DFT results

ordered GaSn0.75Ge0.25Se (space group Cm, #8)
functional: HISS
electronic DOS in a window of about ±0.4 eV centered on the Fermi energy: 0.086 states/eV per atom

Co4NiPtGa6 (space group I4/mmm), at 5 GPa
functional: r2SCAN+SOC
electronic DOS in a window of about ±0.4 eV centered on the Fermi energy: 0.365 states/eV per atom

As (space group C2/m, #12)
functional: mTASK
electronic DOS in a window of about ±0.4 eV centered on the Fermi energy: 0.071 states/eV per atom

TaPt2S3TeSe2 (space group Cm, #8)
functional: HISS
electronic DOS in a window of about ±0.4 eV centered on the Fermi energy: 0.273 states/eV per atom

AgCuSn (space group Pmc2_1, #26)
functional: PBEsol
electronic DOS in a window of about ±0.4 eV centered on the Fermi energy: 0.335 states/eV per atom
largest normal-mode wavenumber at the simulation cell's Brillouin-zone center: 205.9 cm-1
unscreened plasma energy averaged over polarisation directions: 6.316 eV
directionally averaged resistivity–mean free path product: 11.83 10⁻¹⁶ Ω m²

TaNi3 (space group Fmmm, #69)
functional: LDA
electronic DOS in a window of about ±0.4 eV centered on the Fermi energy: 0.417 states/eV per atom

La2NiZnB (space group P4/mmm, #123)
functional: HSEsol+SOC
electronic DOS in a window of about ±0.4 eV centered on the Fermi energy: 0.618 states/eV per atom

Cu2ZnGeSe3Te (space group Cm, #8)
functional: PBEsol+D3(BJ)
electronic DOS in a window of about ±0.4 eV centered on the Fermi energy: 0.167 states/eV per atom

Cr (space group Pm-3n)
functional: HSE06
electronic DOS in a window of about ±0.4 eV centered on the Fermi energy: 0.361 states/eV per atom

TiAl3 (space group Fmmm)
functional: rev-vdW-DF2
electronic DOS in a window of about ±0.4 eV centered on the Fermi energy: 0.470 states/eV per atom

LaRu2Si2N (space group I4/mmm, #139)
functional: BEEF-vdW
electronic DOS in a window of about ±0.4 eV centered on the Fermi energy: 0.380 states/eV per atom

PtPbSeTe (space group Amm2, #38)
functional: r2SCAN+rVV10
electronic DOS in a window of about ±0.4 eV centered on the Fermi energy: 0.473 states/eV per atom
largest normal-mode wavenumber at the simulation cell's Brillouin-zone center: 207.7 cm-1

Ti3V3C4Si2 (space group P3m1), on the lattice of Ti3Ta3C4Si2
functional: HSE06
electronic DOS in a window of about ±0.4 eV centered on the Fermi energy: 0.346 states/eV per atom

ordered HgSi0.25Ge0.75Te (space group P3m1, #156), -2.25% biaxial (0001) strain at constant perpendicular cell length
functional: HSE06
electronic DOS in a window of about ±0.4 eV centered on the Fermi energy: 0.186 states/eV per atom
average in-plane normal stress (+ tensile, − compressive): -1.096 GPa

MoSn2 (space group I4/mcm, #140)
functional: LDA
electronic DOS in a window of about ±0.4 eV centered on the Fermi energy: 0.443 states/eV per atom

TiTe2S (space group P21/m)
functional: r2SCAN+D3(BJ)
electronic DOS in a window of about ±0.4 eV centered on the Fermi energy: 0.252 states/eV per atom
largest normal-mode wavenumber at the simulation cell's Brillouin-zone center: 345.4 cm-1
enthalpy of mixing ΔH_mix from the P21/m end members TiS3 and TiTe3: 12.57 meV per atom

MgNiO2 (space group P4/mmm, #123)
functional: OFR2
electronic DOS in a window of about ±0.4 eV centered on the Fermi energy: 0.118 states/eV per atom
spin polarization around the Fermi energy: 5.08 %
largest single-site spin moment (m_max): 1.632 Bohr magnetons

L12 PtAu3
functional: LAK
electronic DOS in a window of about ±0.4 eV centered on the Fermi energy: 0.397 states/eV per atom

Sc2CoPt3Ag2 (space group Fmmm, #69)
functional: r2SCAN
electronic DOS in a window of about ±0.4 eV centered on the Fermi energy: 0.307 states/eV per atom
spin polarization around the Fermi energy: -28.65 %
largest normal-mode wavenumber at the simulation cell's Brillouin-zone center: 239.0 cm-1
largest single-site spin moment (m_max): 1.567 Bohr magnetons

Ti3NbC2 (space group R-3m)
functional: AM05
electronic DOS in a window of about ±0.4 eV centered on the Fermi energy: 0.666 states/eV per atom

ordered Cd0.75Hg0.25O (space group Pm-3m, #221)
functional: r2SCAN
electronic DOS in a window of about ±0.4 eV centered on the Fermi energy: 0.097 states/eV per atom
largest normal-mode wavenumber at the simulation cell's Brillouin-zone center: 376.9 cm-1
enthalpy of mixing ΔH_mix from the Fm-3m end members CdO and HgO: 7.743 meV per atom

Si6CSn4Ge (space group P1, #1)
functional: PBEsol
electronic DOS in a window of about ±0.4 eV centered on the Fermi energy: 0.113 states/eV per atom
largest normal-mode wavenumber at the simulation cell's Brillouin-zone center: 646.3 cm-1
enthalpy of mixing ΔH_mix from the C2 end members Si6CGe5 and Si6CSn5: 21.51 meV per atom

InNiSb (space group F-43m)
functional: SOGGA
electronic DOS in a window of about ±0.4 eV centered on the Fermi energy: 0.403 states/eV per atom

FeNi3 (space group P4/mmm, #123)
functional: PBEsol
remark: not the ground state
electronic DOS in a window of about ±0.4 eV centered on the Fermi energy: 1.313 states/eV per atom
spin polarization around the Fermi energy: -7.03 %
largest normal-mode wavenumber at the simulation cell's Brillouin-zone center: 291.3 cm-1
largest single-site spin moment (m_max): 2.889 Bohr magnetons
measured: FeNi3 (phase not stated): ordered moment 2.97 μB (for Fe, ordered alloy, order about 0.9 assumed, neutron diffraction)